First-principles data

Compound; Symmetry; Case; Theory; Result
α-quartz GeO2; #152; Pt-for-Ge substitution (Pt_Ge), 1 in 9; r2SCAN; computed energy gap between occupied and unoccupied states 0.958 eV
tetragonal Cs3FeBr5; #140; Ga-for-Fe substitution (Ga_Fe), 1 in 4; HSE06; "computed energy gap between occupied and unoccupied states 1.123 eV; total spin magnetic moment of the cell 13 μB; maximum atom-resolved spin moment 3.622 μB"